First-principles data

[r2SCAN] Sc5GaN6 (P-3m1): computed minimum direct band gap = 1.616 eV
[GW (G0W0 from PBE)] tetragonal tungsten trioxide (P4/nmm), -4.5% biaxial strain in the (110) plane: computed minimum direct band gap = 1.188 eV; vs experiment: unstrained WO3 (P21/c): smallest direct gap = 3.5 eV (direct optical gap, photoelectrochemical)
[rSCAN] ordered In0.25Al0.75P (P3m1), +3% biaxial strain in the (11-20) plane: computed minimum direct band gap = 1.765 eV
[PBE] rutile titanium dioxide (P42/mnm), -0.8% uniaxial strain along [001]: computed minimum direct band gap = 1.845 eV; vs experiment: unstrained TiO2 (rutile, P42/mnm): smallest direct gap = 3.2 eV